DFT (PBE) predicts that monoclinic LiAuS₂ (C2/c) has a me* of 0.55 m₀.
DFT (PBE) predicts that orthorhombic SnCoGe (Pbca) has a cell parameter a of 6.239 angstrom, a b of 6.279 angstrom and a c lattice constant of 11.56 angstrom.
PET-MAD-S 1.6 (machine-learned potential) gives orthorhombic HfTiSe₄ (Cmmm) (+3% axial strain in the [100] direction) a cell volume per atom of 24.7 Å³ per atom.
HSE06+D3(BJ) predicts that a sheet of Na2AlGaSe2Te2 has a theoretical E_gap of 0.00 eV.